First-principles data

formula  symmetry  case  theory  remark  l = 1 component of the spin population in the atom's PAW sphere [electrons]
HfO2  Pca21  N on O's site next to Ta on Hf's site, charge +1, spin 1/2, on the O site with 3 Hf at a mean 2.10 Å, about C1 symmetry, nucleus: O with 3 Hf at 2.03 to 2.16 Å, 2.68 Å from the atom with the most spin  DFT-HSE06  the electron may be partly the host's own  0.031
alpha-Al2O3  R-3c  Mg on Al's site next to Si on Al's site, charge -1, spin 1/2, about C1 symmetry, nucleus: O with 3 Al at 1.80 to 1.92 Å, 2.34 Å from the atom with the most spin  DFT-HSE06  this charge is never the stable one  0.055